Computed values

IrNiSi [Amm2, orthorhombic] by DFT-PBEsol -> density of electronic states g(E) within roughly 0.2 eV on either side of the Fermi level 0.718 states/eV per atom
NbReS2Se2 [R3m], +1% biaxial strain in the (0001) plane by PBE+D3(BJ) (remark: doubtful: the average over energy may be far from the value at the Fermi level itself, and can even change the other way) -> density of electronic states g(E) within roughly 0.2 eV on either side of the Fermi level 0.659 states/eV per atom